First-principles data

Q: What does GGA-PBEsol give for CdZn<sub>4</sub>S<sub>2</sub>Se<sub>3</sub> [R3m, no. 160] (-1.2% biaxial strain in the (0001) plane)?
A: The volume per atom is 21.9 Å³/atom.

Q: What does SevenNet-l3i5 (machine-learned potential) give for Ca<sub>2</sub>NdRuO<sub>6</sub> (calcium neodymium ruthenium oxide) [Fm-3m, no. 225]?
A: The ΔH<sub>f</sub> is -2.13 eV/atom.

Task: estimate the GGA-PBEsol result for HfTiMo2Si4 [Pmm2] (at 4.5 GPa).
Answer: volume per atom 14.8 Å³/atom

Q: What does r²SCAN give for BaGaCuS<sub>3</sub> (barium gallium copper sulfide) [Cmcm, no. 63]?
A: The ΔH<sub>f</sub> is -1.11 eV/atom.